Co₆F₁₁O (Amm2)
functional: r2SCAN+U
conduction-band effective mass: 16.00 mₑ

FrNpSe2 (P63/mmc)
functional: r2SCAN+rVV10
conduction-band effective mass: 0.54 mₑ

LaCuTe2 (P21/c)
functional: r2SCAN+rVV10
conduction-band effective mass: 0.34 mₑ

Br₂OTa (C2/m)
functional: r2SCAN+rVV10
conduction-band effective mass: 0.89 mₑ